the reaction AlH2(acac)* → AlH2* + acac* on Al-terminated NiAl(100) (acac: acetylacetonate) was studied in harmonic transition-state theory on rev-vdW-DF2 (remark: this method missed its lab check on barriers), where its log10 of the backward rate constant in s⁻¹ (300 °C, per site at unit coverages) equals 6.7 and its log10 of the reaction probability per collision from the gas (300 °C) equals 0.0.
In on Al's site near the interface of amorphous Al2O3 on amorphous InGaZnO4 (1.4 Å into the amorphous Al2O3 from interface 2, at a site bonded to 4 O) was studied in TASK (remark: one site in one model; shallow levels aren't counted), where its stable charge across the gap of amorphous InGaZnO4 equals 0.00 e.
Within DFT-r2SCAN, Si on Hf's site near the interface of monoclinic HfO2(001) on amorphous SiO2 (5.8 Å into the monoclinic HfO2 from interface 1, at a site bonded to 7 O) (remark: one site in one model; a metastable level in HSE06; includes a wider rearrangement of the stack; involves a charge at which the stack's own anions bond to each other; its depth differs with its charge; the same calculation in HSE06 missed its lab check) is found to have a transition level above valence band of monoclinic HfO2 (+2/+1) of 0.46 eV.
The F_C-B_Si complex in 4H-SiC (4H polytype, charge +1, spin 1/2, on the hexagonal site of Si and the quasi-cubic site of C, about C1 symmetry, nucleus: Si with 3 C at 1.84 to 1.85 Å, with the most spin) was studied in r²SCAN on HSE06 geometries (remark: this charge is never the stable one), where its net spin on the atom (in its Voronoi cell) equals 0.419 electrons.
Within HSE06 ΔSCF on r²SCAN+rVV10 geometries, a C atom (in C2H5Zn; bonded to 2 H, C and Zn) of reacted ZnEt2 (split into C2H5Zn (on Ge) and C2H5 (on Si)) on clean Si0.5Ge0.5(100)-p(2×2) with buckled dimers (coverage 0.82 per nm²) (remark: not checked against measurements; one random arrangement of the alloy; other products may be lower) is found to have a core-level C 1s binding-energy shift (relative to C bonded to 2 H, C and Zn in gaseous ZnEt2) of -0.69 eV.
Within RPBE//rev-vdW-DF2, the reaction H2* → 2 H* on Ru/Si-terminated CsCl-type RuSi(110) precovered with 8.2 Cl per nm² (0.97 nm² cell) (remark: the layer has a lower arrangement that the search missed; the surface itself rearranges; the search may have missed a lower arrangement of the layer) is found to have an energy of the transition state relative to the gas-phase reactant of 0.83 eV and an energy of the transition state less that on the clean surface, both relative to the gas of 0.86 eV.
Within PBEsol on r²SCAN geometries, Os_Si in NiSi2 [Fm-3m, cubic] (remark: not checked against measurements) is found to have a solution energy (against bulk Os and bulk Si) of 0.75 eV.
Within rev-vdW-DF2, the band of the O-H stretch of weakly hydrogen-bonded OH bonded to Hf and Si (one mode per cell) at the reacting site after the step Ta-O-H* + HfCl4 → Ta-O-HfCl3* + HCl (earlier: TaCl5 binds at O-H and loses Cl as HCl, then H2O replaces the grafted group's Cl with OH, releasing HCl (four times)) on (101) surface of α-cristobalite SiO2 with 4.9 Q³ silanols/nm² (1.6 nm² cell) (remark: such values missed their lab check in r2SCAN+rVV10; the product may have lower forms) is found to have a harmonic wavenumber of 3409 cm-1.